Computed values

| Crystal | Case | Functional | Remark | ΔZPE‡ [eV] | Rate prefactor ν at 300 °C [s⁻¹] |
|---|---|---|---|---|---|
| F migration (inward) at NiAl(100) (Al termination) | the most weakly bound atom of an adsorbed layer of 10.6 F atoms/nm² (7 per cell), with the others left on the surface, from its most stable site on the surface to that up to 2.15 Å deep | rev-vdW-DF2 | not checked against measurements; metastable, as a structure with a displaced host atom lies lower; a lower minimum on the outer side makes the barrier from there higher; rough, as the saddle is mainly a motion of other atoms; the saddle leads to a state with a displaced host atom | 0 | 7.9e+11 |